With PET-OMAD-S (machine-learned potential), we obtain for rock-salt SiC a relative energy E_rel vs. the P63mc (form 1) polymorph of 658.1 meV/atom.
With DFT (r2SCAN), we obtain for RbO2 (I4/mmm, tetragonal) a calculated bandgap energy of 0.00 eV.